We ran DFT (r2SCAN) on YPt4Au (space group F-43m) and found that its reflectance (450 nm) is 57 %, its reflectance (550 nm) is 57 %, its reflectance (633 nm) is 49 % and its reflectance (650 nm) is 49 %. When Pd₇SbP₂ (space group I4/mmm) is calculated with DFT (r2SCAN), the reflectance (450 nm) is 40 %, the reflectance (550 nm) is 50 %, the reflectance (633 nm) is 53 % and the reflectance (650 nm) is 54 %. When IrPtIn2 (space group P4/mmm) is calculated with DFT (r2SCAN), the reflectance (450 nm) is 47 %, the reflectance (550 nm) is 48 %, the reflectance (633 nm) is 48 % and the reflectance (650 nm) is 49 %. We ran DFT (r2SCAN) on intermetallic La₅Ru₂Sn (space group I4/mcm) and found that its reflectance (450 nm) is 56 %, its reflectance (550 nm) is 58 %, its reflectance (633 nm) is 58 % and its reflectance (650 nm) is 58 %. When intermetallic Ca₂Au₁₇ (space group R3̄m) is calculated with DFT (r2SCAN), the reflectance (450 nm) is 45 %, the reflectance (550 nm) is 56 %, the reflectance (633 nm) is 76 % and the reflectance (650 nm) is 77 %. When intermetallic CrRh₅Ir₂ (space group I4/mmm) is calculated with DFT (r2SCAN), the reflectance (450 nm) is 72 %, the reflectance (550 nm) is 76 %, the reflectance (633 nm) is 76 % and the reflectance (650 nm) is 76 %. When intermetallic Hf₃Au₄Al₂ (space group C2/m) is calculated with DFT (r2SCAN), the reflectance (450 nm) is 51 %, the reflectance (550 nm) is 55 %, the reflectance (633 nm) is 57 % and the reflectance (650 nm) is 56 %. We ran DFT (r2SCAN) on intermetallic Sr₂PdIn₆ (space group P3̄m1) and found that its reflectance (450 nm) is 54 %, its reflectance (550 nm) is 61 %, its reflectance (633 nm) is 71 % and its reflectance (650 nm) is 72 %. We ran DFT (r2SCAN) on intermetallic Pd₃Bi (space group Pmmn) and found that its reflectance (450 nm) is 53 %, its reflectance (550 nm) is 58 %, its reflectance (633 nm) is 61 % and its reflectance (650 nm) is 60 %. We ran DFT (r2SCAN) on intermetallic CaMgAg (space group Cmcm) and found that its reflectance (450 nm) is 73 %, its reflectance (550 nm) is 75 %, its reflectance (633 nm) is 77 % and its reflectance (650 nm) is 78 %. When intermetallic TiNbMoGa (space group P4mm) is calculated with DFT (r2SCAN), the reflectance (450 nm) is 58 %, the reflectance (550 nm) is 57 %, the reflectance (633 nm) is 58 % and the reflectance (650 nm) is 58 %. We ran DFT (r2SCAN) on Y₂AsSe (space group R3̄m) and found that its reflectance (450 nm) is 26 %, its reflectance (550 nm) is 19 %, its reflectance (633 nm) is 8 % and its reflectance (650 nm) is 6 %. We ran r2SCAN+U+rVV10 on NiTeF₂ (space group R3̄m) and found that its reflectance (450 nm) is 53 %, its reflectance (550 nm) is 33 %, its reflectance (633 nm) is 65 % and its reflectance (650 nm) is 66 %. When Sc₂MgCSb (space group P4/mmm) is calculated with DFT (r2SCAN), the reflectance (450 nm) is 42 %, the reflectance (550 nm) is 37 %, the reflectance (633 nm) is 37 % and the reflectance (650 nm) is 37 %. When titanium rhodium nitride (Ti₆Rh₂N) (space group P2₁/c) is calculated with DFT (r2SCAN), the reflectance (450 nm) is 46 %, the reflectance (550 nm) is 47 %, the reflectance (633 nm) is 51 % and the reflectance (650 nm) is 51 %. When intermetallic YIrAl (space group Pnma) is calculated with DFT (r2SCAN), the reflectance (450 nm) is 55 %, the reflectance (550 nm) is 47 %, the reflectance (633 nm) is 53 % and the reflectance (650 nm) is 54 %. We ran DFT (r2SCAN) on iron iridium indium silicide (Fe₄Ir₂InSi) (space group P4̄m2) and found that its reflectance (450 nm) is 47 %, its reflectance (550 nm) is 55 %, its reflectance (633 nm) is 59 % and its reflectance (650 nm) is 58 %. We ran DFT (r2SCAN) on intermetallic Ag₂Al₃ (space group R3̄m) and found that its reflectance (450 nm) is 72 %, its reflectance (550 nm) is 77 %, its reflectance (633 nm) is 81 % and its reflectance (650 nm) is 81 %. We ran r2SCAN+rVV10 on CaLa3S4 (space group Pm-3m) and found that its reflectance (450 nm) is 13 %, its reflectance (550 nm) is 15 %, its reflectance (633 nm) is 40 % and its reflectance (650 nm) is 49 %. We ran DFT (r2SCAN) on intermetallic ScAg₂Ga (space group F4̄3m) and found that its reflectance (450 nm) is 37 %, its reflectance (550 nm) is 48 %, its reflectance (633 nm) is 50 % and its reflectance (650 nm) is 52 %. When heazlewoodite (Ni₃S₂) is calculated with DFT (r2SCAN), the reflectance (450 nm) is 54 %, the reflectance (550 nm) is 59 %, the reflectance (633 nm) is 63 % and the reflectance (650 nm) is 65 %. When intermetallic Ca₂ZnAl₂ (space group C2/m) is calculated with DFT (r2SCAN), the reflectance (450 nm) is 54 %, the reflectance (550 nm) is 59 %, the reflectance (633 nm) is 61 % and the reflectance (650 nm) is 61 %. When intermetallic Y₄Ni₃Ir (space group Pmm2) is calculated with DFT (r2SCAN), the reflectance (450 nm) is 56 %, the reflectance (550 nm) is 57 %, the reflectance (633 nm) is 60 % and the reflectance (650 nm) is 60 %. When niobium gallium antimonide (Nb₂GaSb₃) (space group P4̄m2) is calculated with DFT (r2SCAN), the reflectance (450 nm) is 51 %, the reflectance (550 nm) is 48 %, the reflectance (633 nm) is 48 % and the reflectance (650 nm) is 49 %. We ran DFT (r2SCAN) on intermetallic Y₂Zn (space group I4/mmm) and found that its reflectance (450 nm) is 49 %, its reflectance (550 nm) is 47 %, its reflectance (633 nm) is 49 % and its reflectance (650 nm) is 50 %. When intermetallic Ti₂MoZn (space group P4/mmm) is calculated with DFT (r2SCAN), the reflectance (450 nm) is 57 %, the reflectance (550 nm) is 52 %, the reflectance (633 nm) is 51 % and the reflectance (650 nm) is 52 %. We ran DFT (r2SCAN) on KSn2 (space group P63/mmc) and found that its reflectance (450 nm) is 64 %, its reflectance (550 nm) is 66 %, its reflectance (633 nm) is 68 % and its reflectance (650 nm) is 70 %. We ran DFT (r2SCAN) on samarium osmium silicide (SmOs₂Si₂) (space group I4/mmm) and found that its reflectance (450 nm) is 37 %, its reflectance (550 nm) is 38 %, its reflectance (633 nm) is 41 % and its reflectance (650 nm) is 42 %. When Cu8GaGe2 (space group Immm) is calculated with DFT (r2SCAN), the reflectance (450 nm) is 46 %, the reflectance (550 nm) is 50 %, the reflectance (633 nm) is 70 % and the reflectance (650 nm) is 73 %. We ran DFT (r2SCAN) on Ca2Au3ZnAl4 (space group P-4m2) and found that its reflectance (450 nm) is 59 %, its reflectance (550 nm) is 63 %, its reflectance (633 nm) is 68 % and its reflectance (650 nm) is 69 %. When YCu8Zn3 (space group P3m1) is calculated with DFT (r2SCAN), the reflectance (450 nm) is 59 %, the reflectance (550 nm) is 64 %, the reflectance (633 nm) is 70 % and the reflectance (650 nm) is 72 %. We ran DFT (r2SCAN) on palladium platinum germanide (PdPtGe₂) (space group P3̄m1) and found that its reflectance (450 nm) is 59 %, its reflectance (550 nm) is 63 %, its reflectance (633 nm) is 59 % and its reflectance (650 nm) is 59 %.